Calculated properties

α-cristobalite SiO2(101) with 4.9 single silanols per nm², band of the Mo-Cl stretch of Cl bonded to Mo (one mode per cell) at the reacting site after the step O-MoCl4* + H2O → O-MoCl3(OH)* + HCl (earlier: MoCl5 binds at O-H and loses Cl as HCl), 1.6 nm² cell
functional: DFT-PBEsol
remark: not checked against measurements; the product may have lower forms; less sure, as it couples to atoms that were held
infrared intensity (per cell, field normal to the surface): 28 km/mol